{"formula": "In2ScAlN4", "sg": "Cmmm, No. 65", "xc": "GGA-PBEsol", "θD^el [K]": 621.2}